the first intermediate in the aqueous cleavage of the In-O bond of In(OH)2(H2O)-OSi(OH)3 (a cluster model of a silicate of In) by HF, 3 further explicit waters, etchant at 1 mol/L, a path on which the metal first binds the new group; at this point: with the bond whole and a new group other than water on the metal by B3LYP-D4/C-PCM -> distance between the central In and the leaving O 2.130 angstrom, length of the new In-F bond 2.067 angstrom, angle between the newly formed bond and the leaving-group bond 170 degrees
the first transition state in the aqueous cleavage of the In-O bond of In(OH)2(H2O)-OSn(OH)3 (a cluster model of an oxide of In, Ga, Zn or Sn, such as IGZO or ITO) by F⁻, 3 further explicit waters, etchant at 1 mol/L, a path on which the metal first binds the new group; at this point: In-F forms by B3LYP-D4/C-PCM -> distance between the central In and the leaving O 2.148 angstrom, magnitude of the imaginary frequency ν‡ 65 cm^-1, In-F distance (forming bond) 3.063 angstrom, angle between the incoming and leaving groups at the reaction center 74 degrees
first transition state in the aqueous cleavage of the In-O bond of In(OH)2(H2O)-OSn(OH)3 (a cluster model of an oxide of In, Ga, Zn or Sn, such as IGZO or ITO) by HCl, 3 further explicit waters, etchant at 1 mol/L, its parts already together, a path on which the metal first binds the new group; at this point: In-Cl forms by B3LYP-D4/C-PCM -> distance between the central In and the leaving O 2.107 angstrom, magnitude of the imaginary frequency ν‡ 51 cm^-1, In-Cl distance (forming bond) 3.369 angstrom, angle between the incoming and leaving groups at the reaction center 63 degrees
gaseous In(acac)3, acac: acetylacetonato by PBE0-D3(BJ) -> In-O bond length (central atom to ligand) 2.139 angstrom, intrinsic atomic orbital partial charge on the central indium 1.37 e, net atomic charge of the central indium atom by Bader partitioning 2.09 e
TS1 (In(OH)F(H2O)-OIn(OH)2(H2O) + H3PO4, In–O cleavage, In2O3 cluster model, aq.), 3 further explicit waters, etchant at 1 mol/L, a path on which the metal first binds the new group; at this point: In-O forms by B3LYP-D4/C-PCM -> distance between the central In and the leaving O 2.144 angstrom, magnitude of the imaginary frequency ν‡ 97 cm^-1, In-O distance (forming bond) 2.944 angstrom, angle between the incoming and leaving groups at the reaction center 96 degrees
TS1 (In(OH)F(H2O)-OIn(OH)2(H2O) + HF, In–O cleavage, In2O3 cluster model, aq.), 3 further explicit waters, etchant at 1 mol/L, a path on which the metal first binds the new group; at this point: In-F forms by B3LYP-D4/C-PCM -> distance between the central In and the leaving O 2.151 angstrom, magnitude of the imaginary frequency ν‡ 101 cm^-1, In-F distance (forming bond) 2.874 angstrom, angle between the incoming and leaving groups at the reaction center 66 degrees
intermediate for In-O bond breaking in aqueous HCl etching of In2O3 (cluster model In(OH)2(H2O)-OIn(OH)2(H2O)), 3 further explicit waters, etchant at 1 mol/L, its parts already together, a path on which the metal first binds the new group; at this point: with the bond whole and a new group other than water on the metal by B3LYP-D4/C-PCM -> distance between the central In and the leaving O 2.170 angstrom, length of the new In-Cl bond 2.483 angstrom, angle between the newly formed bond and the leaving-group bond 90 degrees
gaseous In(acac), acac: acetylacetonato by PBE0-D3(BJ) -> In-O bond length (central atom to ligand) 2.236 angstrom, intrinsic atomic orbital partial charge on the central indium 0.51 e, net atomic charge of the central indium atom by Bader partitioning 0.76 e
second intermediate in the aqueous cleavage of the In-O bond of In(OH)2(H2O)-OZn(OH)(H2O)2 (a cluster model of an oxide of In, Ga, Zn or Sn, such as IGZO or ITO) by HF2⁻, 3 further explicit waters, etchant at 1 mol/L, a path on which the metal first binds the new group; at this point: with the bond whole and a new group other than water on the metal by B3LYP-D4/C-PCM -> distance between the central In and the leaving O 2.187 angstrom
third transition state in the aqueous cleavage of the In-O bond of In(OH)2(H2O)-OSi(OH)3 (a cluster model of a silicate of In) by HF, 3 further explicit waters, etchant at 1 mol/L, a path on which the metal first binds the new group; at this point: In-O breaks by B3LYP-D4/C-PCM -> distance between the central In and the leaving O 2.983 angstrom, magnitude of the imaginary frequency ν‡ 61 cm^-1
third transition state in the aqueous cleavage of the In-O bond of In(OH)2(H2O)-OSn(OH)3 (a cluster model of an oxide of In, Ga, Zn or Sn, such as IGZO or ITO) by oxalic acid, 3 further explicit waters, etchant at 1 mol/L, a path on which the metal first binds the new group; at this point: In-O breaks by B3LYP-D4/C-PCM -> distance between the central In and the leaving O 2.814 angstrom, magnitude of the imaginary frequency ν‡ 92 cm^-1
first intermediate in the aqueous cleavage of the In-O bond of In(OH)2(H2O)-OZn(OH)(H2O)2 (a cluster model of an oxide of In, Ga, Zn or Sn, such as IGZO or ITO) by HF, 3 further explicit waters, etchant at 1 mol/L, a path on which the metal first binds the new group; at this point: with the bond whole and a new group other than water on the metal by B3LYP-D4/C-PCM -> distance between the central In and the leaving O 2.171 angstrom, length of the new In-F bond 2.068 angstrom, angle between the newly formed bond and the leaving-group bond 170 degrees
first TS in the In-O bond-breaking reaction of H2PO4⁻(aq) with the In2O3 model cluster In(OH)2(H2O)-OIn(OH)2(H2O), 3 further explicit waters, etchant at 1 mol/L, a path on which the metal first binds the new group; at this point: In-O forms by B3LYP-D4/C-PCM -> distance between the central In and the leaving O 2.150 angstrom, magnitude of the imaginary frequency ν‡ 45 cm^-1, In-O distance (forming bond) 3.097 angstrom, angle between the incoming and leaving groups at the reaction center 58 degrees
third transition state in the aqueous cleavage of the In-O bond of In(OH)2(H2O)-OZn(OH)(H2O)2 (a cluster model of an oxide of In, Ga, Zn or Sn, such as IGZO or ITO) by H3PO4, 3 further explicit waters, etchant at 1 mol/L, a path on which the metal first binds the new group; at this point: In-O breaks by B3LYP-D4/C-PCM -> distance between the central In and the leaving O 3.286 angstrom, magnitude of the imaginary frequency ν‡ 42 cm^-1
second intermediate in the aqueous cleavage of the In-O bond of In(OH)2(H2O)-OZn(OH)(H2O)2 (a cluster model of an oxide of In, Ga, Zn or Sn, such as IGZO or ITO) by HF with H3O⁺, 3 further explicit waters, etchant at 1 mol/L, its parts already together, a path on which the metal first binds the new group; at this point: with the bond whole and a new group other than water on the metal by B3LYP-D4/C-PCM -> distance between the central In and the leaving O 2.334 angstrom, length of the new In-F bond 2.055 angstrom, angle between the newly formed bond and the leaving-group bond 167 degrees
first transition state in the aqueous cleavage of the In-O bond of In(OH)2(H2O)-OZn(OH)(H2O)2 (a cluster model of an oxide of In, Ga, Zn or Sn, such as IGZO or ITO) by H2O2 (keeping its O-O bond), 3 further explicit waters, etchant at 1 mol/L, a path on which the metal first binds the new group; at this point: In-O forms by B3LYP-D4/C-PCM -> distance between the central In and the leaving O 2.139 angstrom, magnitude of the imaginary frequency ν‡ 58 cm^-1, In-O distance (forming bond) 3.047 angstrom, angle between the incoming and leaving groups at the reaction center 64 degrees